According to hybrid DFT (HSE06), Pb_Mo in free-standing monolayer 2H-MoS2 (remark: a charge is only barely stable; such values missed their lab check) has a (-1/-2) defect level above the top of the valence band of 2.12 eV, a (-1/-2) defect level below the bottom of the conduction band of 0.10 eV and a (-1/-2) charge transition level relative to the vacuum level of -4.25 eV.

According to DFT (r2SCAN), a free-standing 2 nm diameter [110] nanowire of MoSi2 (I4/mmm) (106 atoms per repeat, as Mo36Si70) (remark: magnetic here, unlike the bulk, perhaps spuriously; functionals differ widely on its moments; its moments gain little, and may vanish with more k-points) has a DOS at E_F of 0.241 states/(eV atom).

According to transition-state theory on RPBE with r2SCAN+rVV10's prefactor, a single Zn adatom at an A step (with a square microfacet) of Al(111) (remark: the same calculation in r2SCAN+rVV10 missed its lab check on barriers; the prefactor is assumed, and may be tenfold off; only a scale, as the barrier is under 3 kT) has a rate constant k(25 °C) per path for descent of the step by the exchange mechanism of 2e+11 s⁻¹, a rate constant k(100 °C) per path for descent of the step by the exchange mechanism of 3e+11 s⁻¹, a rate constant k(250 °C) per path for descent of the step by the exchange mechanism of 4.8e+11 s⁻¹ and a rate constant k(400 °C) per path for descent of the step by the exchange mechanism of 6.1e+11 s⁻¹.

According to DFT (r2SCAN), barium-doped Hf0.5Zr0.5O2 in the polar Pca2_1 phase, Ba on 6.25% of cation sites with compensating V_O on 3.12% of O sites (epitaxially strained to the (001) plane of the polar phase at 0% biaxial strain, in its own lowest-energy orientation, single Hf15Zr15Ba2O62 SQS) (remark: not checked against measurements) has an energy relative to the polar orthorhombic Pca2_1 film of 0.0 meV per formula unit.

At the DFT (r2SCAN) level, Sn at the coincidence interface of Ir(111) with cubic (3C) SiC(111) terminated by Si (one solute atom per 0.77 nm², with SiC strained 1.9% and 1.9% to fit a 4:3 surface-cell match at 30° rotation) (remark: not checked against measurements; an idealized interface, with no sites tried inside the SiC; the conductor would break within itself first; includes a transfer of charge that parted faces wouldn't have) shows a free-surface segregation energy of a solute from a substitutional site in bulk Ir to the SiC fracture surface (negative if bound) of -1.90 eV.

According to DD-PBE0 on HSE06 geometries, K incorporated on the Zn sublattice in wurtzite zinc oxide (charge 0, spin 1/2, about Cs symmetry, nucleus: O with 4 Zn at 1.93 to 1.99 Å, 2.85 Å from the atom with the most spin, mean of 2 alike) has a ¹⁷O isotropic hyperfine coupling constant of -3.94 MHz, an anisotropic part b of the ¹⁷O hyperfine interaction (A∥ = a_iso + 2b) of -8.04 MHz, an oxygen-17 quadrupole coupling constant (QCC) of -0.50 MHz and a ∫(ρ↑ − ρ↓) dV over the atom's Voronoi cell of 0.044 electrons.

According to optB88-vdW//rev-vdW-DF2, HCOOH(ads) → HCOO(ads) + H(ads) on Me-amd-precovered (3.1 nm⁻²) Ru(0001) (1.59 nm² cell, Me-amd: N,N'-dimethylacetamidinate) (remark: not checked against measurements) has a reaction energy with each species adsorbed separately of -0.95 eV.

According to harmonic transition-state theory on rev-vdW-DF2, NH2_ads → NH_ads + H_ads on aluminum-terminated Ni2Al3(10-11) (remark: this method missed its lab check on barriers) has a base-10 logarithm of the forward reaction rate constant in s⁻¹ at 200 °C of -1.4, a base-10 logarithm of the forward reaction rate constant in s⁻¹ at 300 °C of 1.2, a base-10 logarithm of the forward reaction rate constant in s⁻¹ at 400 °C of 3.0 and a lg(k_rev/s⁻¹) at 300 °C, site-normalised, unit coverages of -0.7.